LiMoO2 in R-3m; r2SCAN+U+rVV10; enthalpy of formation: -2.07 eV atom⁻¹
YCuAl in Cmcm, #63; r2SCAN; density: 5.41 g/cc; energy above the lowest-energy combination of other phases: 79 meV/atom; crystal binding energy relative to isolated atoms: 4.28 eV atom⁻¹; DOS(E$_{F}$): 0.59 per eV per atom